crystal & symmetry & case & method & remark & result & experimental value \\
\hline
Mo2Cu3Ni3 & P-6m2 & - & DFT-r2SCAN & - & a-axis length 5.177 Å; lattice parameter c 4.185 Å; D$_{calc}$ 9.550 g/cc; mean NN distance 2.542 Å; average distance from Mo to its 12 nearest neighbors 2.583 Å & - \\
La$_2$SeSF$_2$ & P2$_1$/m & 2 + 2 superlattice & DFT-HSE06 & - & D$_{calc}$ 5.988 g/cc; mean NN distance 2.705 Å; a-axis length 7.082 Å; b-axis lattice constant 4.083 Å; lattice parameter c 8.185 Å; β angle of the conventional unit cell 90.00 degrees & - \\
SnPd$_2$CaSi & I4mm & - & MACE-MPA-0 (machine-learned potential) & - & bulk elastic modulus 79 GPa & - \\
CuRh$_2$W & I4/mmm & - & AM05 & doubtful: it includes the strain energy of another functional's geometry & E$_{form}$ -0.1 eV/atom & - \\
Ru2NiAl & Fm-3m & - & DFT-r2SCAN & doubtful: it includes the strain energy of another functional's geometry & E$_{form}$ -0.2 eV/atom & - \\
V$_2$BiInO$_8$ & I$\bar{4}$ & 1 + 1 superlattice & DFT-r2SCAN & - & atomic volume 12 Å^3/atom & - \\
InBAl$_4$P$_2$Sb$_4$ & Pmm2 & 1 + 1 superlattice & DFT-HSE06 & doubtful: the gap is so narrow that the bands may be inverted & electron effective mass m* 0.18 m_e & - \\
Ga$_2$Hf$_4$BC & R3m & 2 + 2 superlattice & DFT-PBEsol & - & atomic volume 16 Å^3/atom & - \\
CdSnSe & Cmme & - & SCAN & - & mean density of states in a window of roughly ±0.4 eV centred on E$_F$ 0.208 states/eV per atom & - \\
SnNi$_2$Sb & Amm2 & - & rSCAN & - & calculated VBM–CBM gap 0.0 eV & - \\
galena (PbS) & Fm-3m & - & r2SCAN+rVV10 & - & bulk elastic modulus 61 GPa & bulk modulus 62.2 GPa (galena, single crystal, 298 K, from single-crystal elastic constants) \\
USbSe & P4/nmm & - & DFT-HSE06 & - & mean density of states in a window of roughly ±0.4 eV centred on E$_F$ 0.371 states/eV per atom; near-E$_F$ spin polarization 65.43 %; largest single-site spin moment (m$_{max}$) 2.551 μ_B & ordered moment 1.5 μB (ZrSiS type, for U) \\